According to HSE06 ΔSCF, an O atom (bonded to 2 Al at 1.80 to 1.83 Å and 1 Zr at 2.17 Å; 4.7 Å from the defect's centre; 0.1 Å into the amorphous ZrO2 from the interface) at an O vacancy (charge +2; 0.9 Å into the amorphous Al2O3 from the interface) in a stack of amorphous ZrO2 on amorphous Al2O3 (remark: atoms' shifts narrowly missed their lab check; one small model of the interface; includes a wider rearrangement of the stack; atoms move off their sites) has a core-level O 1s binding-energy shift (relative to the same atom without the defect) of 1.18 eV. According to RPBE ΔSCF on r2SCAN+rVV10 geometries, a C atom (bonded to 3 H and Cl) of intact adsorbed CH3Cl on Cu(111) (clean surface) (at a coverage of 1.14/nm²) (remark: not checked against measurements) has a core-level C 1s binding-energy shift (relative to C bonded to 3 H and Cl in gaseous CH3Cl, after adding the adsorbate-free surface's work function) of -2.12 eV. According to r2SCAN on HSE06 geometries, N_O–V_In in monoclinic InGaZnO₄ (IGZO) (P2/m) (Ga and Zn ordered in rows, charge +1, spin 1/2, on the In site with 6 O at a mean 2.19 Å and the O site with 1 Ga and 3 In at a mean 2.15 Å, about C1 symmetry, nucleus: In with 6 O at 2.11 to 2.46 Å, 2.85 Å from the atom with the most spin) has a quadrupole coupling eQVzz/h of ¹¹⁵In of -256 MHz and a net spin on the atom (in its Voronoi cell) of 0.006 electrons. At the r2SCAN+rVV10 level, the etch step (*Ge)(*Si)(*SiCl)SiCl + Cl(g) → (*Si)(*SiCl)SiCl2 + *Ge• (Cl• breaking the Si-Ge back bond, from the Si side; Ge in place of one of the site's Si neighbours) on Cl-terminated Si(100)-(2×1), one Cl per dimer atom (periodic surface cell, 1.18 nm² in area) (remark: other bonds change too) shows a length of the new Si-Cl bond in the product of 2.07 Å.